DFT results

[r²SCAN] Al4C2SeS in I-4, at 600 K: lattice thermal conductivity within one 100 nm grain (a) = 9.5 W/(m K), lattice thermal conductivity within one 100 nm grain (b) = 9.5 W/(m K), lattice thermal conductivity within one 100 nm grain (c) = 8.2 W/(m K)